DFT results

Formula  System  Functional  Remark  Adsorption energy (negative if bound) [eV]
RuO4 adsorbed on amorphous SiO2 with 4.1 OH per nm²  coverage 0.69 per nm², intact  RPA+rSE@PBEsol//r²SCAN+rVV10  not checked against measurements; one small patch, and a learned potential made the glass; the surface is metastable, as it has a lower form  -0.61